| formula | symmetry | theory | remark | maximum atomic magnetic moment μ_max [μ_B] | net magnetization [T] | abs(P(EF)) [%] |
|---|---|---|---|---|---|---|
| SrLaAl | P21/m | r²SCAN | the magnetic order is undecided | 0.18 | 0.01 | 13 |